Calculated properties

- SnCSi6 [I212121]: DFT-HSE06 calculated bandgap 0.4 eV
- AgP2F12 [P-1], 2D form, 1 layer: HSE06+D3(BJ) calculated bandgap 0.0 eV
- (100)-oriented TaFr2OCl5 surface [I4mm], 14.2 Å film: SOGGA calculated bandgap 2.7 eV
- Pd2Sn3 [P63/mmc], (0001) surface, 6.5 Å film: DFT-HSE06 calculated bandgap 0.0 eV
- Mg2LaZn2, (100) film, about 9 Å thick (on the ordered crystal's own axes): DFT-HSE06 calculated bandgap 0.0 eV
- Al2Si2O7, (010)-cut slab, about 12 Å thick (on the ordered crystal's own axes), with Ga for the outermost Al: DFT-HSE06 calculated bandgap 5.8 eV
- Li4TeSeO8 [P2221]: DD-PBE0 calculated bandgap 4.9 eV
- SnAuMg2 [P4/mmm]: HSE03+SOC calculated bandgap 0.0 eV
- PtPdZn4, (100) film, about 8 Å thick (on the ordered crystal's own axes), with Ag for the outermost Zn: DFT-HSE06 calculated bandgap 0.0 eV
- TiS5 [Cmcm]: r2SCAN+D3(BJ) calculated bandgap 0.0 eV
- (11-20)-oriented Ga2In2PSb3 surface [P3m1], 6.5 Å film: DFT-PBEsol calculated bandgap 0.6 eV
- Al4Ni5Zr [P4/mmm]: DFT-HSE06 calculated bandgap 0.0 eV
- (11-20)-oriented NaKTeBr6 surface [P312], 7.3 Å film: DFT-HSE06 calculated bandgap 3.0 eV
- (101)-oriented SnAu2Lu2 surface [P42/mnm], 10.5 Å film: HISS calculated bandgap 0.0 eV
- WTaSi, (010)-cut slab, about 9 Å thick ({100} on the underlying tetragonal axes), with Mo for the outermost Ta: DFT-PBEsol calculated bandgap 0.0 eV
- MnK2I2Cl4 [I4/mmm]: evGW@r2SCAN calculated bandgap 2.2 eV